r2SCAN+rVV10 gives the reaction O-H* + Mo(C6H6)2 → O-Mo(C6H6)(C6H6·H)* on amorphous Ta2O5 with 4.7 OH per 100 Å² of surface (1.27 nm² supercell) (remark: not checked against measurements; a structure isn't fully relaxed; one patch of a glass that a learned potential made; the slab has a lower form) a reaction energy with the products still adsorbed, referenced to the separated reactants of -1.23 eV. rev-vdW-DF2 predicts that the reaction Hf(N(CH3)2)(NH)* → Hf(HN(CH3)2)N* on Hf/N-terminated HfN(100) (remark: this method puts whole depositions too far uphill; the program warned about an electronic state) has a surface reaction energy ΔE, each adsorbate in its own cell of 1.49 eV. optB88-vdW//rev-vdW-DF2 predicts that the reaction Ti(CH3)Cl3* + SiH3* → Ti(CH3)Cl2* + SiH3Cl* on Si-terminated C49-TiSi2(021) (axes a < c < b) (remark: this method puts whole depositions too far uphill; the surface itself rearranges) has a surface reaction energy ΔE, each adsorbate in its own cell of -0.04 eV. r2SCAN+rVV10//rev-vdW-DF2 predicts that CH3NH* → CH2NH* + H* on Co(0001) (remark: not checked against measurements) has a surface reaction energy ΔE, each adsorbate in its own cell of -0.15 eV. RPBE//rev-vdW-DF2 predicts that cleavage of hydrogen from surface-bound CH2NH2, with CH2NH and H both staying adsorbed, on NiSi2(111) terminated by silicon (remark: not checked against measurements) has a surface reaction energy ΔE, each adsorbate in its own cell of 0.28 eV. optB88-vdW//rev-vdW-DF2 predicts that the reaction MoF5* + SiH3* → MoF4* + SiH3F* on Si-terminated hexagonal MoSi2(10-11) (remark: this method puts whole depositions too far uphill; the surface itself rearranges) has a surface reaction energy ΔE, each adsorbate in its own cell of -0.02 eV. r2SCAN+rVV10 gives the reaction [C2F3O2]* + HfCp(NMe2)3 → NMe2* + [C2F3O2]Hf(C5H5)(NMe2)2* (HfCp(NMe2)3 = (cyclopentadienyl)tris(dimethylamido)hafnium) at a full inhibitor layer of CF3COOH (bound by CF3COOH + OH* → C2O2F3* + H2O; 4.2 per nm²), less one molecule per cell, on amorphous HfO2 with 6.7 OH per 100 Å² of surface (1.19 nm² supercell) (remark: not checked against measurements; one patch of a glass that a learned potential made) a reaction energy with the products still adsorbed, referenced to the separated reactants of -0.45 eV. rev-vdW-DF2 gives the reaction SiH4* + Cl* → SiH3* + HCl* on Si-terminated CoSi2(111) (remark: not checked against measurements; an adsorbed state has a lower form, perhaps behind a barrier) a surface reaction energy ΔE, each adsorbate in its own cell of 0.05 eV. HSE06-D3(BJ)//r2SCAN+rVV10 predicts that the reaction PH3(g) → PH2* + H* (dissociative adsorption) at the two atoms of one dimer (bare Si and bare Si) on bare Si(001)-2×1 surface with one Ga atom occupying the closest equivalent top-layer position that has no bond to the site (2.36 nm² surface cell) (remark: not checked against measurements) has an energy of the product relative to the separated reactants of -2.41 eV. r2SCAN+rVV10//rev-vdW-DF2 gives the reaction AlH2I* → AlH2* + I* on Al/Co-terminated CoAl(110) (remark: this method puts whole depositions too far uphill; the slab's lower magnetic state isn't used) a surface reaction energy ΔE, each adsorbate in its own cell of -0.17 eV. RPBE//rev-vdW-DF2 predicts that the reaction Al(N(CH3)2)2(Me-amd)* → Al(N(CH3)2)(Me-amd)* + N(CH3)2* on Al/Ir-terminated IrAl(110) (Me-amd: N,N'-dimethylacetamidinate) (remark: this method puts whole depositions too far uphill) has a surface reaction energy ΔE, each adsorbate in its own cell of -0.61 eV. RPBE//rev-vdW-DF2 gives the reaction NH* + O* → OH* + N* on Al-terminated γ-TiAl(110) (remark: not checked against measurements) a surface reaction energy ΔE, each adsorbate in its own cell of 0.41 eV.